{"compound": "Ge2NPO", "space_group": "Cc, monoclinic", "system": "(010) slab, 9.3 Å thick film", "method": "PBEsol", "electron affinity χ [eV]": 4.48}
{"compound": "bismuth telluride chloride", "space_group": "P6_3mc, hexagonal", "system": "ultrathin sheet, 1 monolayer", "method": "PBE+D3(BJ)", "remark": "doubtful", "electron affinity χ [eV]": 3.95}
{"compound": "ZnHgTe2", "space_group": "R3m", "system": "(11-20) surface, 4.5 Å film", "method": "PBE", "electron affinity χ [eV]": 3.63}
{"compound": "BiSbSe3", "space_group": "R3m", "system": "sheet, 1 layer", "method": "PBEsol+D3(BJ)", "remark": "doubtful", "electron affinity χ [eV]": 4.93}
{"compound": "YSeH", "space_group": "P-6m2", "system": "(11-20) surface, 5.7 Å film", "method": "PW91", "electron affinity χ [eV]": 3.23}
{"compound": "Bi3SbTe6", "space_group": "Cm", "system": "sheet, 1 layer", "method": "HSE06@PBE", "electron affinity χ [eV]": 4.16}
{"compound": "wurtzite aluminium phosphide", "space_group": "P6_3mc, hexagonal", "system": "(11-20) slab, 3.9 Å thick film", "method": "r2SCAN+D3(BJ)", "electron affinity χ [eV]": 3.69}
{"compound": "SnSi2Ge3", "space_group": "I-4m2", "system": "(100) surface, 6.1 Å film, hydrogen-capped", "method": "PBEsol", "electron affinity χ [eV]": 3.47}
{"compound": "Pb2SSe", "space_group": "R3m", "system": "(11-20) surface, 6.3 Å film", "method": "LDA", "electron affinity χ [eV]": 4.28}
{"compound": "ordered Sn0.5Ge0.5O2", "space_group": "Cmmm, orthorhombic", "system": "(100) slab, 12.9 Å thick film", "method": "revTPSS", "electron affinity χ [eV]": 7.07}
{"compound": "InAl2N3", "space_group": "Cmc2_1, orthorhombic", "system": "(110) slab, 14.7 Å thick film", "method": "r2SCAN", "electron affinity χ [eV]": 3.43}
{"compound": "ordered InAs0.5Sb0.5", "space_group": "P3m1, trigonal", "system": "(11-20) slab, 4.4 Å thick film", "method": "MS2", "electron affinity χ [eV]": 3.65}
{"compound": "magnesium germanium nitride", "space_group": "P3m1, trigonal", "system": "(11-20) slab, 4.9 Å thick film", "method": "PBE+D3", "electron affinity χ [eV]": 4.42}
{"compound": "GeSiO4", "space_group": "P-421m", "system": "(100) surface, 6.5 Å film", "method": "LDA", "electron affinity χ [eV]": 5.63}
{"compound": "SnGe2SeTe2", "space_group": "P3m1", "system": "(11-20) surface, 6.3 Å film", "method": "PBE", "electron affinity χ [eV]": 4.01}
{"compound": "CdZn2S3", "space_group": "I-4m2, tetragonal", "system": "(100) slab, 5.9 Å thick film", "method": "RPBE", "electron affinity χ [eV]": 3.72}
{"compound": "boron nitride", "space_group": "P-6m2, hexagonal", "system": "ultrathin sheet, 4-layer stack", "experimental value": "BN (cubic, F-43m): electron affinity = -0.3 eV", "method": "AM05", "remark": "doubtful", "electron affinity χ [eV]": 1.69}
{"compound": "rutile titania", "system": "(001) slab, 8.9 Å thick film", "experimental value": "TiO2 (rutile, P42/mnm): electron affinity = 4 eV (single crystal, vacuum-reduced n-type, derived using Au work function 4.9 eV, Au Schottky barrier height)", "method": "PBEsol", "electron affinity χ [eV]": 3.97}
{"compound": "lithium calcium aluminum fluoride", "space_group": "P312, trigonal", "system": "(11-20) slab, 10.0 Å thick film", "method": "PBE+D3", "electron affinity χ [eV]": 2.32}
{"compound": "BiSbTe3", "system": "ultrathin sheet", "method": "HSE06", "remark": "doubtful", "electron affinity χ [eV]": 4.22}
{"compound": "YScInN3", "space_group": "Imm2, orthorhombic", "system": "(010) slab, 9.5 Å thick film", "method": "PBEsol", "electron affinity χ [eV]": 2.58}
{"compound": "Sc2InN3", "space_group": "P-3m1", "system": "(10-10) surface, 11.2 Å film", "method": "rev-vdW-DF2", "electron affinity χ [eV]": 3.74}
{"compound": "Ge2Sb2Se5", "space_group": "P-3m1, trigonal", "system": "ultrathin sheet, 2-layer stack", "method": "rev-vdW-DF2", "electron affinity χ [eV]": 4.88}
{"compound": "Al3P2As", "space_group": "Imm2, orthorhombic", "system": "(100) slab, 3.9 Å thick film", "method": "PBE+D3", "electron affinity χ [eV]": 3.73}